First-principles data

fluorinated (-111)-oriented slab of monoclinic ZrO2 with 18.0 × 10¹⁴ fluorine atoms per cm², reaction Zr(acac)3* + F* + Sn(acac)2(g) → Zr(acac)4* + SnF(acac)(g) at a top Zr atom (originally bonded to 6 F; already out on the surface, 6.4 Å from its lattice site), surface: rebuilt, cell area: 1.33 nm² by ωB97M-V//r²SCAN+rVV10 (remark: not checked against measurements; a state may be metastable; crowded by its periodic images; the surface has many rebuilt forms, and lower ones may exist; the surface is metastable, as it has a lower form) → reaction energy of ligand uptake 0.34 eV
(11-20)-oriented α-AlF3, reaction Al* + F* + C2H6(g) → Al(C2H5)* + HF(g) at a top Al atom (originally bonded to 5 F), surface area of 1.39 nm² per cell by RPBE//r²SCAN+rVV10 (remark: not checked against measurements) → reaction energy of ligand uptake 2.05 eV
β-ZrF4(100) with one extra ZrF4 unit, reaction ZrBr2* + F* + HBr(g) → ZrBr3* + HF(g) at the added Zr atom (originally bonded to 6 F), surface area of 1.54 nm² per cell by r²SCAN+rVV10 (remark: not checked against measurements; a state may be metastable) → reaction energy of ligand uptake 0.30 eV
β-ZrF4(100) with one added ZrF4 unit, reaction Zr(tfac)3* + F* + Htfac(g) → Zr(tfac)4* + HF(g) (tfac = trifluoroacetylacetonate) at the added Zr atom (originally bonded to 6 F), 1.54 nm² cell by HSE06-D3(BJ)//r²SCAN+rVV10 (remark: not checked against measurements; a state may be metastable; crowded by its periodic images) → reaction energy of ligand uptake 0.88 eV